First-principles data

We ran DFT (r2SCAN) on AsCuHfSi(102) surface in P4/nmm, no. 129 and found that its WF is 4.23 eV.
When Fe₁₁MoY(100) surface in Imm2, no. 44 is calculated with DFT (r2SCAN), the WF is 3.90 eV.
When AlB2-type B₂Mn(11-23) surface in P6/mmm, no. 191 is calculated with DFT (r2SCAN), the WF is 4.70 eV. When B2Mn (P6/mmm) is measured, the work function is 4.14 eV (probably effective work function, thermionic emission).
When AgAl₂Au₇(105) surface in I4/mmm, no. 139 is calculated with DFT (r2SCAN), the WF is 4.71 eV.
We ran DFT (r2SCAN) on the (211) surface of B2 TiCo in Pm-3m and found that its WF is 3.67 eV.
We ran DFT (r2SCAN) on GeTi₂Zr(131) surface in Cmcm, no. 63 and found that its WF is 4.26 eV.
We ran DFT (r2SCAN) on Al₈Cr₅(11-20) surface in R3m, no. 160 and found that its WF is 4.37 eV.
When Mg₂Ni₇(130) surface in C2/m, no. 12 is calculated with DFT (PBEsol), the WF is 4.44 eV.
We ran DFT (r2SCAN) on B₄Fe₂Mn(112) surface in Immm, no. 71 and found that its WF is 5.02 eV.
When PPd₅(20-3) surface in C2/m, no. 12 is calculated with DFT (r2SCAN), the WF is 4.98 eV.
We ran DFT (r2SCAN) on Al₃Zr₂(120) surface in Fdd2, no. 43 and found that its WF is 4.26 eV.
We ran DFT (r2SCAN) on BBeFe(210) surface in Pnma, no. 62 and found that its WF is 5.09 eV.
We ran DFT (r2SCAN) on the (331) surface of VW3 in Fm-3m and found that its WF is 4.46 eV.
When the (130) surface of CaPtIn2 in Cmcm is calculated with DFT (r2SCAN), the WF is 3.76 eV.
We ran DFT (r2SCAN) on AlO₄V₂(101) surface in Fd-3m, no. 227 and found that its WF is 2.77 eV.
We ran DFT (r2SCAN) on Hf₂Zn(107) surface in I4/mmm, no. 139 and found that its WF is 3.94 eV.
When HgPb₃Zr₅(0001) surface in P6₃/mcm, no. 193 is calculated with DFT (r2SCAN), the WF is 3.49 eV.
When Se₄Ti₃(11-20) surface in P6₃/m, no. 176 is calculated with DFT (r2SCAN), the WF is 4.59 eV.
We ran DFT (r2SCAN) on NTi₄(001) surface in C2/m, no. 12 and found that its WF is 4.59 eV.
We ran DFT (r2SCAN) on Au₇Ni(110) surface in Fm-3m, no. 225 (no spin) and found that its WF is 5.08 eV.
We ran DFT (r2SCAN) on GaV₈(101) surface in I4/mmm, no. 139 and found that its WF is 3.61 eV.
We ran DFT (r2SCAN) on CoGaRu(10-12) surface in P6₃/mmc, no. 194 and found that its WF is 4.76 eV.
We ran DFT (r2SCAN) on Al₉Co₂(111) surface in P2₁/c, no. 14 (no spin) and found that its WF is 4.09 eV.
We ran DFT (r2SCAN) on AlGa₂Mn₅(112) surface in I4/mmm, no. 139 and found that its WF is 4.24 eV.
We ran DFT (r2SCAN) on CoMn₂Pb(110) surface in Imm2, no. 44 and found that its WF is 4.03 eV.
We ran DFT (r2SCAN) on C₃Tb₂W₂(20-1) surface in C2/m, no. 12 and found that its WF is 2.43 eV.
We ran DFT (r2SCAN) on B2 CoGa(110) surface and found that its WF is 4.85 eV.
We ran DFT (r2SCAN) on the (011) face of cementite (CFe₃) and found that its WF is 3.95 eV.
When Fe₂Si(11-20) surface in P-3m1, no. 164 is calculated with DFT (r2SCAN), the WF is 4.71 eV.
When Mg₂Pt(101) surface in I4/mcm, no. 140 is calculated with DFT (r2SCAN), the WF is 3.89 eV.
We ran DFT (r2SCAN) on CoIr₅(151) surface in Cmmm, no. 65 and found that its WF is 5.22 eV.
We ran DFT (r2SCAN) on B₂CoW₂(112) surface in Immm, no. 71 (no spin) and found that its WF is 4.97 eV.